First-principles data

* Sc2FePt3Si4 in P-4m2: r2SCAN mean Bader charge on scandium atoms 1.67 e, mean Bader charge on iron atoms 0.11 e, mean Bader charge on platinum atoms -2.24 e, mean Bader charge on silicon atoms 0.81 e
* Y₆Au₅ in Immm: r2SCAN electronic density of states at the Fermi level N(EF) 0.66 per eV per atom